Simulation summary

| formula | system | theory | remark | result |
|---|---|---|---|---|
| CH3CH(CH3)O adsorbed on Al-terminated γ-TiAl(110) | - | rev-vdW-DF2 | this method missed its lab check | ΔE_f (vs. CH4(g), H2O(g), H2(g)) 0.62 eV |
| freestanding (111)-oriented ZrO2 thin film 5 cation layers thick, cut from the ferroelectric orthorhombic Pca2_1 phase | polar axis c, with 1 × (F⁻ added on the positive face and O replaced by F on the negative face) per 46 Å² cell | r²SCAN+rVV10 | not checked against measurements; the k-mesh can miss a band edge | ionization energy (IE) of the surface toward which the polarization points 7.34 eV; ionisation potential at the negatively polarised face 7.00 eV; electron affinity (positive polarization face) 3.08 eV; depth of the conduction band minimum below the vacuum level of the negative polar face 2.73 eV; calculated VBM–CBM gap (counting any surface states) 4.3 eV |
| Ga/V co-substituted Pca2₁ Hf0.5Zr0.5O2 (Ga on 9.38% of cation sites, V on 9.38% of cation sites) | stress-free, one quasi-random Hf13Zr13Ga3V3O64 cell, single domain, axis 1 the long one and 3 along the polarization as counted from fluorite | DFT (LDA) | not checked against measurements | second-order elastic constant C11 310 GPa; second-order elastic constant C22 361 GPa; second-order elastic constant C33 356 GPa; second-order elastic constant C23 127 GPa; second-order elastic constant C13 104 GPa; second-order elastic constant C12 138 GPa |
| cubic diamond (C) | As_i migration, path: the lowest for long-range travel, charge +1 | DFT-r2SCAN | a change of spin could lower the barrier; this method missed its lab check | migration volume ΔV_m = ∂E_m/∂P 0.8 Å3; strain derivative of the migration barrier for biaxial strain in the (001) plane (tensile positive), minimum over orientations -289 meV/%; dE_m/dε for in-plane biaxial strain, (001) plane (ε > 0 in tension, max. over orientations) 206 meV/%; min. dE_m/dε over orientations (uniaxial stress ∥ [110], tensile ε > 0) -149 meV/%; (∂E_m/∂ε)_max over orientations, uniaxial stress along [110], tension positive 119 meV/% |